Simulation summary

Within binary-encounter-Bethe (BEB) theory on G0W0 levels//ωB97X-D3(BJ), gaseous NbF5 (name: niobium pentafluoride) (remark: not checked against measurements) is found to have a peak value of the total electron ionisation cross-section Q_ion of 9.51 Å² and an energy of the electron-impact ionisation cross-section maximum of 118 eV.
Within binary-encounter-Bethe (BEB) theory on Hartree-Fock orbitals with an ωB97M-V threshold, gaseous GaH2(OEt) (name: ethoxodihydridogallium) (remark: this method missed its lab check) is found to have a peak value of the total electron ionisation cross-section Q_ion of 10.5 Å².
gaseous InBr3(py) (name: tribromo(pyridine)indium) was studied in binary-encounter-Bethe (BEB) theory on Hartree-Fock orbitals with an ωB97M-V threshold (remark: this method missed its lab check), where its peak value of the total electron ionisation cross-section Q_ion equals 26.9 Å².
gaseous H2SO4 (name: sulfuric acid) was studied in binary-encounter-Bethe (BEB) theory on G0W0 levels//ωB97X-D3(BJ) (remark: this method missed its lab check), where its peak value of the total electron ionisation cross-section Q_ion equals 9.07 Å².